Simulation summary

We ran r²SCAN on ferroelectric Pca21-phase Hf$_{0.5}$Zr$_{0.5}$O$_{2}$ with uncompensated V_O (1.56% of O sites) ((001) layer under equibiaxial strain of -2%, one Hf$_{16}$Zr$_{16}$O$_{63}$ special quasi-random cell, domain-wall-free polarization reversal through the tetragonal phase) (remark: the same calculation in r2SCAN+rVV10 missed its lab check; real films switch at far lower fields) and found that its intrinsic coercive field from the path's steepest slope (forward) is 14.9 MV/cm and its intrinsic coercive field from the path's steepest slope (backward) is 14.7 MV/cm.

When wz-AlN with a cation-site In concentration of 33.3% (uniform switching path through layered-hexagonal, (0001) film, ε$_{biax}$ = +3%, one quasirandom Al$_{32}$In$_{16}$N$_{48}$ cell) is calculated with r²SCAN+rVV10 (remark: this method missed its lab check; real films switch at far lower fields), the intrinsic coercive field from the path's steepest slope (forward) is 28.1 MV/cm and the intrinsic coercive field from the path's steepest slope (backward) is 28.8 MV/cm.

When wz-Al$_{0.67}$Sc$_{0.33}$N with a cation-site Y concentration of 8.33% (uniform switching path through layered-hexagonal, (0001) film, ε$_{biax}$ = +2%, one quasirandom Al$_{28}$Sc$_{16}$Y$_{4}$N$_{48}$ cell) is calculated with PBEsol (remark: the same calculation in r2SCAN+rVV10 missed its lab check; real films switch at far lower fields), the intrinsic coercive field from the path's steepest slope (forward) is 10.4 MV/cm and the intrinsic coercive field from the path's steepest slope (backward) is 10.4 MV/cm.

We ran r²SCAN on polar o-ZrO$_{2}$ with 12.5% of the cations replaced by Te (zero stress, single Zr$_{28}$Te$_{4}$O$_{64}$ SQS cell, homogeneous polarization switching with polar and spacer layers interchanged) (remark: the same calculation in r2SCAN+rVV10 missed its lab check; real films switch at far lower fields) and found that its intrinsic coercive field from the path's steepest slope (forward) is 21.7 MV/cm and its intrinsic coercive field from the path's steepest slope (backward) is 20.6 MV/cm.

When orthorhombic Pca2_1 HfO$_{2}$:Ce with Ce on 6.25% of cation sites and the dopants put into adjacent cation planes in turn, the planes normal to the polar phase's c axis (polarization flipped uniformly in a stress-free Hf$_{30}$Ce$_{2}$O$_{64}$ cell, polar layers and nonpolar spacers trading roles) is calculated with PBEsol (remark: the same calculation in r2SCAN+rVV10 missed its lab check; another path to the same state is lower; real films switch at far lower fields), the intrinsic coercive field from the path's steepest slope (forward) is 15.5 MV/cm and the intrinsic coercive field from the path's steepest slope (backward) is 15.5 MV/cm.

When ZrO$_{2}$:(Gd,F) in the polar Pca2₁ phase, 3.12% cation-site Gd and 1.56% anion-site F (zero external stress, single Zr$_{31}$GdO$_{63}$F SQS cell, concerted ferroelectric switching by O migration across the cation layers via Pbcm) is calculated with r²SCAN+rVV10 (remark: this method missed its lab check; real films switch at far lower fields), the intrinsic coercive field from the path's steepest slope (forward) is 13.5 MV/cm and the intrinsic coercive field from the path's steepest slope (backward) is 13.5 MV/cm.

When zinc-doped ZrO$_{2}$ in the polar Pca2_1 phase, Zn on 6.25% of cation sites with compensating V_O on 3.12% of O sites (zero stress, single Zr$_{30}$Zn$_{2}$O$_{62}$ SQS cell, homogeneous polarization switching with polar and spacer layers interchanged) is calculated with PBEsol (remark: the same calculation in r2SCAN+rVV10 missed its lab check; real films switch at far lower fields), the intrinsic coercive field from the path's steepest slope (forward) is 6.5 MV/cm and the intrinsic coercive field from the path's steepest slope (backward) is 2.2 MV/cm.

When polar orthorhombic (Pca21) HfO$_{2}$ with Al on 6.25% of the cation sites and Nb on 6.25% of the cation sites (zero external stress, single Hf$_{28}$Al$_{2}$Nb$_{2}$O$_{64}$ SQS cell, concerted ferroelectric switching by O migration across the cation layers via Pbcm) is calculated with r²SCAN+rVV10 (remark: this method missed its lab check; real films switch at far lower fields), the intrinsic coercive field from the path's steepest slope (forward) is 16.0 MV/cm and the intrinsic coercive field from the path's steepest slope (backward) is 16.1 MV/cm.

We ran r²SCAN on polar orthorhombic (Pca21) ZrO$_{2}$ with Y on 3.12% of the cation sites and Nb on 3.12% of the cation sites (zero external stress, single Zr$_{30}$YNbO$_{64}$ SQS cell, concerted ferroelectric switching by O migration across the cation layers via Pbcm) (remark: the same calculation in r2SCAN+rVV10 missed its lab check; real films switch at far lower fields) and found that its intrinsic coercive field from the path's steepest slope (forward) is 14.6 MV/cm and its intrinsic coercive field from the path's steepest slope (backward) is 14.7 MV/cm.

We ran r²SCAN on polar orthorhombic (Pca21) Hf0.5Zr0.5O2 with Ce on 6.25% of the cation sites ((111) film at 0% biaxial strain, one quasi-random Hf15Zr15Ce2O64 cell, uniform polarization reversal through the tetragonal structure) (remark: the same calculation in r2SCAN+rVV10 missed its lab check; real films switch at far lower fields) and found that its intrinsic coercive field from the path's steepest slope (forward) is 11.9 MV/cm and its intrinsic coercive field from the path's steepest slope (backward) is 11.9 MV/cm.

We ran r²SCAN on polar orthorhombic (Pca21) Hf0.5Zr0.5O2 with Nb on 12.5% of the cation sites and N on 6.25% of the anion sites (stress-free, one quasi-random Hf14Zr14Nb4O60N4 cell, uniform polarization reversal through the tetragonal structure) (remark: the same calculation in r2SCAN+rVV10 missed its lab check; the tetragonal structure is distorted; real films switch at far lower fields) and found that its intrinsic coercive field from the path's steepest slope (forward) is 11.1 MV/cm and its intrinsic coercive field from the path's steepest slope (backward) is 12.6 MV/cm.

When gadolinium-doped Hf$_{0.5}$Zr$_{0.5}$O$_{2}$ in the polar Pca2_1 phase, Gd on 6.25% of cation sites with compensating V_O on 1.56% of O sites ((001) film, -2% biaxial strain, Hf$_{15}$Zr$_{15}$Gd$_{2}$O$_{63}$ SQS cell, homogeneous polarization switching with polar and spacer layers interchanged) is calculated with PBEsol (remark: the same calculation in r2SCAN+rVV10 missed its lab check; real films switch at far lower fields), the intrinsic coercive field from the path's steepest slope (forward) is 10.4 MV/cm and the intrinsic coercive field from the path's steepest slope (backward) is 6.7 MV/cm.